Calculated properties

perovskite SrTiO3 with 6 Ba for Sr in 8 formula units, one quasi-random cell, stress-free by DFT-LDA (remark: not checked against measurements) => energy of formation from the perovskites, 0.25 SrTiO3 + 0.75 BaTiO3 11.8 meV per formula unit